formula & space group & case & theory & remark & atomic volume [Å^3/atom] \\
\hline
rhombohedral InGa$_3$P$_2$As$_2$ & R3m, No. 160 & at 8 GPa & PBEsol & - & 20.7 \\
rhombohedral Y$_4$CuZnGa$_2$ & R$\bar{3}$m, No. 166 & - & PBEsol & - & 21.6 \\
Sc5Sb4S & Immm & -1.6% uniaxial strain along [010] & PBEsol & - & 22.7 \\
hexagonal V$_2$CSb & P6$_3$/mmc, No. 194 & +1.5% biaxial strain in the (0001) plane & HSE06 & - & 13.6 \\
CsPdO6Br & P312 & - & PET-OMat-S (machine-learned potential) & - & 17.1 \\
hexagonal AgAuAl$_2$O$_4$ & P$\bar{6}$m2, No. 187 & - & PBEsol & - & 11.0 \\
Pt3Al5 & Cmmm & - & r2SCAN & - & 14.6 \\
Y3Ta2N5O2 & I4/mmm & at 10 GPa & HSE06 & - & 12.6 \\
monoclinic AgCo$_4$Ni$_3$ & C2/m, No. 12 & - & r2SCAN & - & 11.5 \\
B4NP2As & Pm & - & r2SCAN & - & 10.6 \\
rhombohedral BaLaNO & R3m, No. 160 & -1.6% biaxial strain in the (0001) plane & HSE06 & - & 19.3 \\
hexagonal Pd$_3$Co & P6$_3$/mmc, No. 194 & - & PET-OMat-S (machine-learned potential) & - & 14.4 \\
tetragonal Ni$_9$Al$_2$Si & P4/mmm, No. 123 & at 6 GPa & TM & - & 10.4 \\
tetragonal ordered Ga$_{0.2}$Al$_{0.8}$As & I$\bar{4}$m2, No. 119 & - & GFN1-xTB (tight binding) & - & 22.1 \\
monoclinic FrAg$_2$CuSe$_2$ & C2/m, No. 12 & - & PBEsol & - & 32.0 \\
trigonal InB$_5$P$_3$Sb$_3$ & P3m1, No. 156 & - & r2SCAN & - & 17.2 \\
tetragonal Ni$_7$Ga & I4/mmm, No. 139 & - & HSEsol & doubtful & 10.7 \\
tetragonal MnFe$_4$Al$_3$ & P4/mmm, No. 123 & +1% uniaxial strain along [001] & PET-OMat-S (machine-learned potential) & - & 11.6 \\
rhombohedral Ti$_4$Cr$_3$C$_2$N$_5$ & R3m, No. 160 & - & SevenNet-0 (machine-learned potential) & - & 9.3 \\
tetragonal WZnAl$_2$ & I4/mmm, No. 139 & - & r2SCAN & - & 14.6 \\
orthorhombic Ta$_2$Zn & Fmmm, No. 69 & - & MACE-MPA-0 (machine-learned potential) & - & 16.8 \\
orthorhombic Hf$_3$Co$_2$Ni$_2$Si$_5$ & Pmm2, No. 25 & - & SevenNet-l3i5 (machine-learned potential) & - & 15.5 \\
orthorhombic Ga$_5$PAs$_3$Sb & Imm2, No. 44 & - & GFN1-xTB (tight binding) & - & 24.6 \\
monoclinic Hg$_3$AsI$_3$ & Pm, No. 6 & - & r2SCAN & - & 37.6 \\